| Crystal | Symmetry | System | Theory | Remark | Result |
|---|---|---|---|---|---|
| non-crystalline Ni60Nb40 | - | non-spin-polarized | r²SCAN | not checked against measurements; a learned potential made the glass; rough, from one cell | bulk modulus 210 GPa |
| TiSi | Pnma | - | r²SCAN | - | unrelaxed bulk modulus (homogeneous strain, fixed internal coordinates) 155 GPa |
| hexagonal Re | P63/mmc, hexagonal | - | r²SCAN | - | unrelaxed bulk modulus (homogeneous strain, fixed internal coordinates) 389 GPa |
| cubic Nb | Im-3m, cubic | - | r²SCAN | - | unrelaxed bulk modulus (homogeneous strain, fixed internal coordinates) 174 GPa |
| amorphous WN | - | without spin | r²SCAN | not checked against measurements; a learned potential made the glass; rough, from one cell | bulk modulus 280 GPa |
| cubic V | Im-3m, cubic | - | r²SCAN | run without spin, though r2SCAN would give the crystal moments | unrelaxed bulk modulus (homogeneous strain, fixed internal coordinates) 194 GPa |
| non-crystalline Al60Ti40 | - | non-spin-polarized | r²SCAN | not checked against measurements; a learned potential made the glass; rough, from one cell | bulk modulus 110 GPa |
| Ni3Si | Pm-3m | - | r²SCAN | - | unrelaxed bulk modulus (homogeneous strain, fixed internal coordinates) 239 GPa |
| hexagonal ZrB2 | P6/mmm, hexagonal | - | r²SCAN | - | unrelaxed bulk modulus (homogeneous strain, fixed internal coordinates) 243 GPa |